Relaxed structures from a DFT study of CH3CH2O adsorbed on Ru(0001) precovered with 9.8 O per nm²

They can include metastable forms and reference structures, such as a clean host or a free molecule. Learned potentials proposed many of the starting structures, and made any amorphous part.

A slab (C2H5O11Ru64), relaxed in rev-vdW-DF2 with the first 32 atoms held:
82
Lattice="10.8425 0 0 -5.4212 9.3898 0 0 0 25" pbc="T T F"
Ru 0 1.565 6
Ru 2.711 1.565 6
Ru 5.421 1.565 6
Ru 8.132 1.565 6
Ru -1.355 3.912 6
Ru 1.355 3.912 6
Ru 4.066 3.912 6
Ru 6.777 3.912 6
Ru -2.711 6.26 6
Ru 0 6.26 6
Ru 2.711 6.26 6
Ru 5.421 6.26 6
Ru -4.066 8.607 6
Ru -1.355 8.607 6
Ru 1.355 8.607 6
Ru 4.066 8.607 6
Ru 1.355 0.783 8.138
Ru 4.066 0.783 8.138
Ru 6.777 0.783 8.138
Ru 9.487 0.783 8.138
Ru 0 3.13 8.138
Ru 2.711 3.13 8.138
Ru 5.421 3.13 8.138
Ru 8.132 3.13 8.138
Ru -1.355 5.477 8.138
Ru 1.355 5.477 8.138
Ru 4.066 5.477 8.138
Ru 6.777 5.477 8.138
Ru -2.711 7.825 8.138
Ru 0 7.825 8.138
Ru 2.711 7.825 8.138
Ru 5.421 7.825 8.138
Ru 8.131 1.564 10.236
Ru 4.056 3.923 10.243
Ru 6.774 3.921 10.236
Ru 1.362 8.6 10.24
Ru 0.002 1.549 10.27
Ru 2.693 1.56 10.256
Ru 5.415 1.565 10.335
Ru -1.371 3.908 10.287
Ru 1.364 3.912 10.279
Ru 5.415 6.248 10.303
Ru -2.724 6.276 10.269
Ru -0.002 6.271 10.283
Ru 2.728 6.276 10.253
Ru -4.054 8.616 10.282
Ru -1.377 8.6 10.255
Ru 4.044 8.614 10.306
Ru 4.076 0.791 12.432
Ru 6.772 0.777 12.4
Ru 9.464 0.789 12.408
Ru 2.721 3.098 12.392
Ru 5.413 3.131 12.404
Ru 8.09 3.11 12.398
Ru -0.004 3.218 12.401
Ru -1.284 5.431 12.415
Ru 1.291 5.442 12.412
Ru 4.077 5.514 12.425
Ru 6.767 5.459 12.406
Ru 2.741 7.819 12.425
Ru 5.367 7.796 12.381
Ru -0.021 7.856 12.391
Ru 1.338 0.793 12.482
Ru -2.714 7.805 12.482
O -0.048 1.653 13.629
O 4.055 3.93 13.639
O -2.666 6.175 13.633
O 2.674 6.238 13.642
O 1.363 8.595 13.644
O 2.734 1.597 13.692
O 8.115 1.559 13.667
O 6.758 3.907 13.667
O -4.21 8.525 13.662
O -1.318 8.614 13.689
O 0.013 4.684 13.922
C 0.017 4.628 15.378
H -0.914 6.564 15.647
H 0.877 6.598 15.632
H -0.87 4.038 15.659
H 0.925 4.068 15.654
C -0.006 6.026 15.95
H 0.005 5.959 17.049

A slab (C2H5O11Ru64), relaxed in rev-vdW-DF2 with the first 32 atoms held:
82
Lattice="10.8425 0 0 -5.4212 9.3898 0 0 0 25" pbc="T T F"
Ru 0 1.565 6
Ru 2.711 1.565 6
Ru 5.421 1.565 6
Ru 8.132 1.565 6
Ru -1.355 3.912 6
Ru 1.355 3.912 6
Ru 4.066 3.912 6
Ru 6.777 3.912 6
Ru -2.711 6.26 6
Ru 0 6.26 6
Ru 2.711 6.26 6
Ru 5.421 6.26 6
Ru -4.066 8.607 6
Ru -1.355 8.607 6
Ru 1.355 8.607 6
Ru 4.066 8.607 6
Ru 1.355 0.783 8.138
Ru 4.066 0.783 8.138
Ru 6.777 0.783 8.138
Ru 9.487 0.783 8.138
Ru 0 3.13 8.138
Ru 2.711 3.13 8.138
Ru 5.421 3.13 8.138
Ru 8.132 3.13 8.138
Ru -1.355 5.477 8.138
Ru 1.355 5.477 8.138
Ru 4.066 5.477 8.138
Ru 6.777 5.477 8.138
Ru -2.711 7.825 8.138
Ru 0 7.825 8.138
Ru 2.711 7.825 8.138
Ru 5.421 7.825 8.138
Ru 2.683 1.568 10.246
Ru 8.149 1.563 10.234
Ru 0.002 1.543 10.27
Ru 5.425 1.568 10.298
Ru -1.374 3.915 10.29
Ru 1.369 3.917 10.28
Ru 4.045 3.927 10.263
Ru 6.784 3.923 10.264
Ru -0.003 6.241 10.253
Ru 5.42 6.245 10.281
Ru -2.722 6.26 10.275
Ru 2.716 6.262 10.265
Ru -4.062 8.632 10.256
Ru -1.374 8.609 10.265
Ru 1.358 8.615 10.251
Ru 4.065 8.629 10.296
Ru 2.709 7.832 12.338
Ru -0.009 7.93 12.323
Ru 4.158 0.73 12.436
Ru 6.711 0.702 12.43
Ru 9.448 0.753 12.412
Ru 2.74 3.11 12.405
Ru 5.415 3.145 12.424
Ru 8.088 3.105 12.412
Ru -0.004 3.21 12.396
Ru -1.282 5.459 12.414
Ru 1.282 5.464 12.413
Ru -2.698 7.825 12.404
Ru 5.402 7.848 12.424
Ru 1.355 0.775 12.465
Ru 4.029 5.484 12.48
Ru 6.801 5.454 12.493
O 2.777 1.545 13.636
O 8.082 1.494 13.646
O -0.05 1.642 13.617
O -2.579 6.269 13.646
O 2.594 6.356 13.636
O 4.029 3.877 13.688
O 6.791 3.852 13.704
O 5.386 6.315 13.664
O -4.057 8.593 13.667
O 0.007 9.303 13.808
O -0.004 4.695 13.912
C -0.04 4.678 15.368
H -0.968 4.15 15.64
H 0.933 6.596 15.609
H -0.859 6.672 15.572
H 0.826 4.074 15.682
C 0.007 6.087 15.911
H -0.018 6.045 17.01

A slab (C2H5O11Ru64), relaxed in rev-vdW-DF2 with the first 32 atoms held:
82
Lattice="10.8425 0 0 -5.4212 9.3898 0 0 0 25" pbc="T T F"
Ru 0 1.565 6
Ru 2.711 1.565 6
Ru 5.421 1.565 6
Ru 8.132 1.565 6
Ru -1.355 3.912 6
Ru 1.355 3.912 6
Ru 4.066 3.912 6
Ru 6.777 3.912 6
Ru -2.711 6.26 6
Ru 0 6.26 6
Ru 2.711 6.26 6
Ru 5.421 6.26 6
Ru -4.066 8.607 6
Ru -1.355 8.607 6
Ru 1.355 8.607 6
Ru 4.066 8.607 6
Ru 1.355 0.783 8.138
Ru 4.066 0.783 8.138
Ru 6.777 0.783 8.138
Ru 9.487 0.783 8.138
Ru 0 3.13 8.138
Ru 2.711 3.13 8.138
Ru 5.421 3.13 8.138
Ru 8.132 3.13 8.138
Ru -1.355 5.477 8.138
Ru 1.355 5.477 8.138
Ru 4.066 5.477 8.138
Ru 6.777 5.477 8.138
Ru -2.711 7.825 8.138
Ru 0 7.825 8.138
Ru 2.711 7.825 8.138
Ru 5.421 7.825 8.138
Ru 2.7 1.572 10.24
Ru 8.136 1.569 10.239
Ru 4.059 3.912 10.243
Ru 6.78 3.914 10.242
Ru -0.006 1.55 10.308
Ru 5.414 1.569 10.338
Ru -1.374 3.911 10.265
Ru 1.372 3.909 10.261
Ru -2.723 6.273 10.263
Ru -0.006 6.274 10.289
Ru 2.715 6.277 10.267
Ru 5.415 6.261 10.332
Ru -4.052 8.604 10.262
Ru -1.377 8.595 10.264
Ru 1.375 8.595 10.262
Ru 4.048 8.604 10.264
Ru 0.003 3.178 12.315
Ru 1.333 0.818 12.43
Ru 4.07 0.797 12.434
Ru 6.766 0.796 12.429
Ru 9.503 0.816 12.429
Ru 2.697 3.089 12.395
Ru 5.419 3.125 12.396
Ru 8.139 3.092 12.395
Ru -1.289 5.423 12.424
Ru 1.281 5.422 12.415
Ru 4.064 5.471 12.418
Ru 6.773 5.472 12.417
Ru 5.422 7.817 12.42
Ru -0.001 7.853 12.396
Ru -2.711 7.795 12.479
Ru 2.707 7.797 12.48
O 4.056 3.895 13.64
O 6.781 3.897 13.641
O 2.654 6.171 13.648
O 2.67 1.598 13.693
O 8.168 1.598 13.688
O -2.66 6.171 13.653
O -4.108 8.613 13.664
O -1.317 8.608 13.667
O 1.315 8.61 13.669
O 4.108 8.61 13.663
O 0.005 4.59 13.91
C 0.032 4.596 15.368
H -0.928 6.525 15.593
H 0.864 6.587 15.564
H -0.84 4.002 15.684
H 0.955 4.065 15.651
C -0.008 6.009 15.902
H 0.012 5.971 17.001

A slab (C2H5O11Ru64), relaxed in rev-vdW-DF2 with the first 32 atoms held:
82
Lattice="10.8425 0 0 -5.4212 9.3898 0 0 0 25" pbc="T T F"
Ru 0 1.565 6
Ru 2.711 1.565 6
Ru 5.421 1.565 6
Ru 8.132 1.565 6
Ru -1.355 3.912 6
Ru 1.355 3.912 6
Ru 4.066 3.912 6
Ru 6.777 3.912 6
Ru -2.711 6.26 6
Ru 0 6.26 6
Ru 2.711 6.26 6
Ru 5.421 6.26 6
Ru -4.066 8.607 6
Ru -1.355 8.607 6
Ru 1.355 8.607 6
Ru 4.066 8.607 6
Ru 1.355 0.783 8.138
Ru 4.066 0.783 8.138
Ru 6.777 0.783 8.138
Ru 9.487 0.783 8.138
Ru 0 3.13 8.138
Ru 2.711 3.13 8.138
Ru 5.421 3.13 8.138
Ru 8.132 3.13 8.138
Ru -1.355 5.477 8.138
Ru 1.355 5.477 8.138
Ru 4.066 5.477 8.138
Ru 6.777 5.477 8.138
Ru -2.711 7.825 8.138
Ru 0 7.825 8.138
Ru 2.711 7.825 8.138
Ru 5.421 7.825 8.138
Ru 6.803 3.922 10.248
Ru -1.345 8.589 10.248
Ru 0.005 1.576 10.276
Ru 2.708 1.573 10.282
Ru 5.424 1.567 10.28
Ru 8.125 1.59 10.259
Ru -1.37 3.907 10.262
Ru 1.359 3.91 10.256
Ru 4.054 3.909 10.275
Ru -2.716 6.264 10.334
Ru -0.01 6.277 10.267
Ru 2.707 6.263 10.275
Ru 5.433 6.274 10.273
Ru -4.08 8.6 10.259
Ru 1.325 8.6 10.261
Ru 4.088 8.597 10.254
Ru 6.778 0.778 12.418
Ru 9.506 0.793 12.403
Ru 1.315 0.861 12.379
Ru 4.077 0.881 12.41
Ru 0.064 3.061 12.378
Ru 5.381 3.071 12.436
Ru 1.427 5.449 12.383
Ru -1.354 5.471 12.423
Ru 4.011 5.488 12.415
Ru 6.782 5.465 12.429
Ru -2.706 7.846 12.426
Ru 2.712 7.826 12.403
Ru 2.747 3.115 12.504
Ru 8.123 3.135 12.468
Ru -0.005 7.834 12.462
Ru 5.434 7.825 12.458
O 8.143 1.556 13.649
O -1.234 3.873 13.628
O 0.043 6.2 13.622
O 5.406 6.213 13.647
O 4.07 8.613 13.646
O -4.038 8.726 13.636
O -1.378 8.677 13.639
O 6.725 3.909 13.668
O 1.368 8.607 13.656
O 4.065 2.329 13.803
O 2.662 4.709 13.898
C 2.576 4.692 15.354
H 1.935 6.753 15.548
H 1.594 4.254 15.593
H 3.71 6.516 15.632
H 3.371 4.008 15.689
C 2.735 6.09 15.905
H 2.676 6.042 17.003

A slab (C2H5O11Ru64), relaxed in rev-vdW-DF2 with the first 32 atoms held:
82
Lattice="10.8425 0 0 -5.4212 9.3898 0 0 0 25" pbc="T T F"
Ru 0 1.565 6
Ru 2.711 1.565 6
Ru 5.421 1.565 6
Ru 8.132 1.565 6
Ru -1.355 3.912 6
Ru 1.355 3.912 6
Ru 4.066 3.912 6
Ru 6.777 3.912 6
Ru -2.711 6.26 6
Ru 0 6.26 6
Ru 2.711 6.26 6
Ru 5.421 6.26 6
Ru -4.066 8.607 6
Ru -1.355 8.607 6
Ru 1.355 8.607 6
Ru 4.066 8.607 6
Ru 1.355 0.783 8.138
Ru 4.066 0.783 8.138
Ru 6.777 0.783 8.138
Ru 9.487 0.783 8.138
Ru 0 3.13 8.138
Ru 2.711 3.13 8.138
Ru 5.421 3.13 8.138
Ru 8.132 3.13 8.138
Ru -1.355 5.477 8.138
Ru 1.355 5.477 8.138
Ru 4.066 5.477 8.138
Ru 6.777 5.477 8.138
Ru -2.711 7.825 8.138
Ru 0 7.825 8.138
Ru 2.711 7.825 8.138
Ru 5.421 7.825 8.138
Ru 0.011 1.579 10.239
Ru -1.361 3.911 10.246
Ru 6.79 3.917 10.24
Ru -1.345 8.588 10.244
Ru 2.704 1.566 10.289
Ru 5.413 1.57 10.262
Ru 8.137 1.583 10.298
Ru 1.351 3.913 10.271
Ru 4.067 3.907 10.277
Ru -2.72 6.261 10.339
Ru -0.006 6.281 10.26
Ru 2.7 6.273 10.284
Ru 5.432 6.267 10.277
Ru -4.077 8.598 10.267
Ru 1.33 8.598 10.257
Ru 4.083 8.595 10.259
Ru 1.338 0.82 12.418
Ru 6.807 0.799 12.353
Ru 9.483 0.808 12.422
Ru 4.059 0.876 12.406
Ru 5.409 3.037 12.434
Ru 0.013 3.089 12.394
Ru 8.086 3.101 12.401
Ru 1.417 5.445 12.402
Ru -1.353 5.484 12.409
Ru 4.001 5.481 12.417
Ru 6.779 5.457 12.44
Ru -2.704 7.835 12.424
Ru 2.716 7.854 12.397
Ru 2.79 3.141 12.495
Ru -0.002 7.826 12.465
Ru 5.433 7.798 12.477
O -1.366 3.899 13.615
O 0.051 6.196 13.645
O -1.367 8.678 13.635
O 1.386 8.699 13.637
O 0.019 1.597 13.696
O 6.751 3.857 13.673
O 5.383 6.183 13.659
O -4.015 8.626 13.662
O 4.03 8.616 13.657
O 4.078 2.324 13.803
O 2.661 4.703 13.905
C 2.586 4.67 15.362
H 1.618 4.2 15.602
H 3.669 6.524 15.647
H 1.887 6.711 15.568
H 3.404 4.008 15.685
C 2.707 6.069 15.92
H 2.652 6.014 17.018
